Computed values

Calculations on V_As near the In$_{0.5}$Ga$_{0.5}$As/InP(001) interface, with the In$_{0.5}$Ga$_{0.5}$As pseudomorphic (3.7 angstroms inside the In$_{0.5}$Ga$_{0.5}$As from interface 1, at a site with 2 Ga and 2 In bonds) with HISS (remark: one site in one model; shallow levels aren't counted) yield a stable charge state for E$_{F}$ from E$_{V}$ to E$_{C}$ in In$_{0.5}$Ga$_{0.5}$As of 1 e.
With HSE06, we obtain for a V_O–2H complex near the Al$_{2}$O$_{3}$/In$_{0.5}$Ga$_{0.5}$As(110) interface (within the amorphous Al$_{2}$O$_{3}$ network, 0.3 Å beyond interface 1, where the upper (110) surface of In$_{0.5}$Ga$_{0.5}$As joins it) (remark: one site in one model; shallow levels aren't counted; includes a wider rearrangement of the stack) a stable charge state for E$_{F}$ from E$_{V}$ to E$_{C}$ in In$_{0.5}$Ga$_{0.5}$As of 2 e.